Computed values

compound	space group	system	functional	formation energy [eV/atom]
Ga₂O₃Sn	No. 148	-	r²SCAN+rVV10	-1.62
Zn3Hf4N4	P3m1	no spin	r²SCAN	-1.12
MnFe2IrO6	Ibca	-	r²SCAN+U	-1.53
Co₂ScSn	No. 139	-	r²SCAN	-0.33
AlHfMg	No. 12	no spin	r²SCAN	-0.28
P₂Si₃Zn	No. 82	-	LAK	-0.28
Ge₃La₂V₂	No. 65	-	r²SCAN	-0.38
O₇W₂Zr	No. 2	-	r²SCAN+rVV10	-2.69
BGeO₅P	No. 19	-	r²SCAN+rVV10	-2.18
RhHfO2(BO3)	Pc	-	r²SCAN	-2.50
CaFO₃V	No. 11	-	r²SCAN	-3.13
Co₃NiSb₄	No. 164	-	r²SCAN	-0.08
Fe₃SiSn	No. 6	-	r²SCAN	-0.13
SbSe₂Tl	No. 11	-	r²SCAN+rVV10	-0.38
SrIr2O5	Cmcm	-	r²SCAN	-1.40
Cu3Sc5S4	R-3m	-	r²SCAN	-1.36
AlOPZn	No. 15	-	r²SCAN+rVV10	-1.56
GdN₂Ta	No. 194	-	r²SCAN	-1.54
Co₂PdY₂	No. 139	-	r²SCAN	-0.20
In₂MoO₆	No. 136	-	r²SCAN	-1.89
AlSc₂Ti	No. 156	-	r²SCAN	-0.26
Cr₂In₂O₇	No. 9	-	r²SCAN	-1.95
Cu₇Te₂	No. 164	no spin	r²SCAN+rVV10	-0.03
C₂TaV₂	No. 5	-	r²SCAN	-0.63